DFT results

Q: What does SevenNet-0 (machine-learned potential) give for BaP3 [P21/c]?
A: The volume is 25.8 Å³ per atom.

Q: What does MACE-MPA-0 (machine-learned potential) give for Bi2Sb2Se3Te3 [#6] (remark: without LO-TO splitting)?
A: The highest zone-center phonon frequency is 166 cm⁻¹.

Q: What does r²SCAN give for ordered Si0.5Ge0.5 [#156]?
A: The elastic Debye temperature is 476.3 K.

Q: What does GGA-PBEsol give for Al2CdMg2S6 [#12]?
A: The volume is 18.2 Å³ per atom.

Task: estimate the MACE-MPA-0 (machine-learned potential) result for HgMg4O5 [I4/mmm].
Answer: lowest optical phonon at the zone centre (negative if imaginary) -110.0 cm⁻¹

Q: What does r²SCAN give for Co2FeIn2Ir2Mn [#23]?
A: The volume is 14.6 Å³ per atom.

Q: What does r²SCAN give for LuSc5SiSe3S2 [Cm]?
A: The formation energy is -1.80 eV per atom.

Q: What does HSE give for N5Ti3VW [#160]?
A: The density of states within about 0.2 eV of the Fermi level is 0.350 states/eV per atom.

Task: estimate the HSE result for V3Co2Pt [P4/mmm] (on the lattice of V3Rh2Pt).
Answer: computed band gap 0.00 eV

Task: estimate the HSE12s result for Cu4Sn2Sr [#140] (ε_biax = +1.2% in the (001) plane) (remark: doubtful).
Answer: energy relative to the unstrained cell 2.369 meV/atom

Q: What does PET-OMat-S (machine-learned potential) give for FeHfMnNb [#216]?
A: The volume is 14.9 Å³ per atom.

Q: What does HSE06+BSE give for MgO4Sr [#5] (ε_biax = +0.5% in the (100) plane)?
A: The binding energy of the lowest direct exciton is 2.278 eV, the energy of the lowest bright exciton is 4.698 eV, the onset of strong absorption (10 per μm) is 4.607 eV, the reflectance at 589 nm is 9.028 % and the refractive index at 589 nm is 1.859.

Task: estimate the PET-OMat-S (machine-learned potential) result for Re4FeAl5 [P4/mmm].
Answer: volume 13.9 Å³ per atom

Q: What does GGA-PBEsol give for Al2Pd5Y [#139]?
A: The density of states within about 0.2 eV of the Fermi level is 0.264 states/eV per atom.

Q: What does GGA-PBEsol give for Co2Fe4Ti7 [#12] (at a pressure of 6 GPa)?
A: The density of states within about 0.4 eV of the Fermi level is 1.206 states/eV per atom, the spin polarisation near the Fermi level is -10.53 % and the largest spin moment on one atom is 0.827 μB.

Task: estimate the GGA-PBEsol result for NbRu6Ti5 [#71].
Answer: bulk modulus 238 GPa

Q: What does r²SCAN give for Ge2HgMgP4 [#82]?
A: The onset of strong absorption (10 per μm) is 2.126 eV, the reflectance at 589 nm is 39.62 %, the refractive index at 589 nm is 4.355, the extinction coefficient at 589 nm is 0.416, the refractive index at 193 nm is 1.608 and the extinction coefficient at 193 nm is 2.341.

Q: What does v2-sregTM give for AlB2-type B2Pu (+3% strain along the [0001] axis, no transverse cell relaxation) (remark: not the ground state)?
A: The net magnetic moment is 1.29 μB per atom.

Q: What does PET-OMAD-S (machine-learned potential) give for LiAg3C4N4S4 [P1]?
A: The volume is 17.5 Å³ per atom.

Task: estimate the r²SCAN+rVV10 result for SSe3SnTi [#6].
Answer: formation energy -0.86 eV per atom

Task: estimate the PET-OMat-S (machine-learned potential) result for NiAgAl4 [P3m1].
Answer: elastic constant C44 41.58 GPa, Poisson's ratio (Hill average) 0.335, longitudinal speed of sound in a polycrystal 5.430 km/s, transverse speed of sound in a polycrystal 2.704 km/s and elastic Debye temperature 364.2 K

Q: What does GGA-PBEsol give for MnFe2Ga [P4/mmm] (remark: not the ground state)?
A: The density is 8.339 g/cm³, the mean distance to the nearest neighbour is 2.487 Å, the lattice constant a is 3.517 Å, the lattice constant c is 7.612 Å and the mean distance from the Fe site to its 12 nearest neighbours is 2.556 Å.

Task: estimate the SCAN result for PSb2Sr3 [#189] (remark: doubtful: the gap is so narrow that the bands may be crossed or inverted).
Answer: computed smallest direct gap 0.967 eV

Q: What does r²SCAN+D3(BJ) give for Se2Sn [#205]?
A: The formation energy is -0.20 eV per atom.
When Se2Sn (P-3m1) is measured, the formation enthalpy is -124.7 kJ/mol, or -0.4308 eV/atom (298 K).

Q: What does B3PW91 give for BiSbO2Se [Cmmm] (-0.75% biaxial strain in the (001) plane)?
A: The computed smallest direct gap is 2.087 eV.

Task: estimate the r²SCAN+rVV10 result for AsBiTl2 [#122] (cell parameters taken from In2AsBi).
Answer: density of states within about 0.2 eV of the Fermi level 0.104 states/eV per atom

Task: estimate the r²SCAN result for C4TaW2Zr [#12].
Answer: formation energy -0.41 eV per atom

Q: What does GGA-PBEsol give for Cd4Cs2KP4Rb [#12]?
A: The computed band gap is 0.31 eV.

Task: estimate the vdW-DF2 result for AlCo3Mo2 [#65] (at a pressure of 6 GPa).
Answer: density of states within about 0.2 eV of the Fermi level 0.863 states/eV per atom

Q: What does HSE give for Rb2SrCdAs2 [P-4m2]?
A: The lattice constant a is 4.971 Å, the lattice constant c is 8.232 Å, the density is 4.252 g/cm³ and the mean distance to the nearest neighbour is 3.192 Å.

Q: What does PBEsol+DMFT give for Fe3Ni2 [#123] (uniaxially strained by +1.6% along [100])?
A: The largest lasting moment of a d shell in the paramagnet is 2.262 μB and the largest instantaneous moment of a d shell is 2.603 μB.

Task: estimate the r²SCAN+D3(BJ) result for HfO5SeZr [#6] (uniaxially strained by -0.5% along [010]).
Answer: energy relative to the unstrained cell 0.325 meV/atom and uniaxial stress, positive in tension -1.461 GPa